First-principles data

* saddle point for the gas-phase Zr(OH)F3 + H2O → Zr(OH)2F2 + HF protonolysis reaction, singlet path: ωB97X-D3(BJ) Zr-F distance (breaking bond) 2.29 Å, Zr-F Mayer bond order (breaking bond) 0.35, H-O distance (breaking bond) 1.30 Å, H-O Mayer bond order (breaking bond) 0.34, Zr-O distance (forming bond) 2.08 Å, Zr-O Mayer bond order (forming bond) 0.61